DFT results

compound, symmetry, method, highest phonon energy [meV]
Au2PtMg3, P4/mmm, PBEsol with spin–orbit coupling, 38